First-principles data

| Formula | Space group | System | Functional | Result |
|---|---|---|---|---|
| Fe<sub>5</sub>Co<sub>3</sub>Ni<sub>2</sub> | Cmmm | - | GGA-PBEsol | magnetic moment 1.83 μB/atom |
| ordered In<sub>0.2</sub>Ga<sub>0.8</sub>Sb | R3m | (0001) biaxial strain, ε = +2% | r²SCAN | energy relative to the unstrained cell 7.767 meV/atom; mean in-plane stress, positive in tension 2.064 GPa |
| ordered Mg<sub>0.5</sub>Zn<sub>0.5</sub>O | Cm | - | rigid-ion Morse (force field) | energy relative to the C2/m order 1.024 meV/atom |
| Al<sub>2</sub>GaAs<sub>3</sub> | I-4m2 | (110) biaxial strain, ε = +3% | SevenNet-l3i5 (machine-learned potential) | volume 24.3 Å³/atom |